DFT results

YZr₂Sn [Cmcm, No. 63] / r²SCAN / bulk modulus: 79 GPa
GaSiO3 [P-31m], temperature: 300 / Boltzmann equation in the hybrid HSE06 / mean lattice thermal conductivity at 300 K by the Boltzmann equation in HSE06: 44.09 W/(m K) / lattice thermal conductivity in its worst direction at 300 K by the Boltzmann equation in HSE06: 30.78 W/(m K) / ratio of the best direction's lattice thermal conductivity to the worst's at 300 K by the Boltzmann equation in HSE06: 1.65 / mean width of the phonons, as a share of their frequency, at 300 K by the Boltzmann equation in HSE06: 0.71 %
SrPd₆Sn₄(0001) surface [P6̄m2, No. 187] / GGA-PBEsol / surface energy: 1.09 J/m2
ordered MgTe₀.₇₅Se₀.₂₅ [P4̄3m, No. 215], temperature: 300, bands: hse06, carriers: electrons, doping: 19 / r2SCAN's bands fitted to HSE06's (with spin-orbit coupling) / band gap of the bands used, in HSE06 with spin-orbit coupling: 2.74 eV
HfTaN [P3m1, No. 156] / GGA-PBEsol / shear modulus: 130 GPa / Young's modulus: 332 GPa
Ni2CuB [C2/m] / r2SCAN, with independent particles / film's extinction coefficient k at 365 nm: 2.15 / film's refractive index n at 365 nm: 2.00
CoOs [Pmma] / r2SCAN+DMFT at 600 K with a fixed double counting, paramagnetic, with an assumed rate for phonons (remark: with mostly assumed scattering) / resistivity at 600 K by DMFT: 25 μΩ cm / Seebeck coefficient at 600 K by DMFT: -5.5 μV/K
Ag₂MgSiTe₄ [I4̄2m, No. 121] / Boltzmann equation in r2SCAN / share of the lattice thermal conductivity that is tunnelling between modes in r2SCAN at 300 K: 7.86 % / ratio of the best direction's lattice thermal conductivity to the worst's at 300 K by the Boltzmann equation in r2SCAN: 1.44 / lattice thermal conductivity in its worst direction at 300 K by the Boltzmann equation in r2SCAN: 0.89 W/(m K) / mean width of the phonons, as a share of their frequency, in r2SCAN at 300 K: 3.9 % / mean lattice thermal conductivity at 300 K by the Boltzmann equation in r2SCAN: 1.15 W/(m K)
PrCrTeO₆ [P3̄1c, No. 163] / r2SCAN+U / energy of formation: -2.36 eV/atom
Zr₅Ge₂Sb₂ [Cmce, No. 64] / r2SCAN+rVV10 / net moment: 0.00 μB/atom
ZrCo₂Si₂ [I4/mmm, No. 139] / GGA-PBEsol / shear modulus: 119 GPa / Young's modulus: 299 GPa
TiSn₇O₁₆ [Immm, No. 71] / r²SCAN / net moment: 0.00 μB/atom